Q: What does TM give for SnNbTi2 (P4_2/mmc, #131) (remark: doubtful: it includes the strain energy of another functional's geometry)?
A: The heat of formation is -0.35 eV/atom.

Task: estimate the r2SCAN result for SrMoSe3 (Pm-3m).
Answer: bulk modulus B 78 GPa

Q: What does PBEsol give for Fe2Mn4GeSi (P-4m2, #115) (-2.4% isotropic strain within the (001) plane) (remark: doubtful)?
A: The N(E) within ~0.2 eV of EF is 0.439 states/eV per atom, the spin polarisation near the Fermi level is 59.98 %, the maximum local spin moment is 2.319 μ_B, the E_strained − E_unstrained is 14.27 meV per atom and the average in-plane stress (σxx + σyy)/2 (tensile > 0) is -8.551 GPa.

Q: What does rVV10 give for Au2ClF3 (C2, #5) (shear strain of +3.6% between the [001] and [010] directions)?
A: The N(E) within ~0.2 eV of EF is 0.384 states/eV per atom, the E_strained − E_unstrained is 0.067 meV per atom and the stress in shear is 0.103 GPa.